crystal; case; method; remark; surface stress along the cell's 5.13 Å edge (positive if tensile) [N/m]; surface stress perpendicular to the cell's 5.13 Å edge (positive if tensile) [N/m]; magnitude of the shear surface stress along the cell's 5.13 Å edge [N/m]
a free-standing (010) film of 6 cation layers cut from monoclinic (P21/c) ZrO2; 1×2 cell, bare; r2SCAN+rVV10; not checked against measurements; 0.88; 4.65; 0.49